First-principles data

Formula & Space group & Case & Method & Ionization potential [eV] & lab value \\
\hline
2H-SnS2 & P-3m1 & sheet, 4 layers & r2SCAN+rVV10 & 6.94 & SnS2 (P-3m1): ionisation energy = 6.54 eV \\
rutile GeO2(001) surface & P42/mnm & 5.8 Å slab & HSE06@PBE & 9.53 & - \\
Mg3SSeTe(11-20) surface & P3m1 & 10.6 Å slab & PBE & 5.55 & - \\
RbBr(110) surface & Pm-3m & 16.8 Å slab & LDA & 5.44 & - \\
InS & P63/mmc & nanosheet, 2 layers thick & r2SCAN+D3(BJ) & 6.35 & - \\
In5PAs3Sb(11-20) surface & R3m & 4.3 Å slab & PBEsol & 5.10 & - \\
KI & - & (001) thin film, around 10 Å in thickness & PBE+D3(BJ) & 5.68 & - \\
SnSb2Te4 & R-3m & sheet, 2 layers & HSEsol & 4.96 & - \\